{"formula": "monolayer of NbOBr2 isostructural with NbOI2", "case": "uniaxially strained by +2% along the M–O chains, halogen-bridged direction fixed, relaxation started from a polar structure", "xc": "LDA", "remark": "not checked against measurements", "2D stress along the M–O chain axis (+ = tension) [N/m]": 2.22, "2D stress along the halogen-bridged axis (tensile positive) [N/m]": 0.12}